Simulation summary

Q: What does HSE give for the (010) surface plane of Ga2SSeTe (space group Cc, monoclinic) (13.7 Å thin film)?
A: The computed minimum vertical band gap is 1.748 eV.